r2SCAN+rVV10 gives a loss peak (mostly the O-H stretch of hydrogen-bonded OH bonded to Si) in the infrared difference spectrum (after less before, reacting groups only, field normal to the surface, 20 cm-1 line width) of the step O-MoCl4* + SiH4 → O-MoHCl3* + SiH3Cl (earlier: MoCl5 binds at O-H and loses Cl as HCl) on hydroxylated α-cristobalite SiO2(101) (single silanols, 4.9 OH/nm²) (1.6 nm² cell) (remark: not checked against measurements; noisy force constants; the product may have lower forms) an infrared intensity lost (per cell, as that of one line of the same height) of 70 km/mol.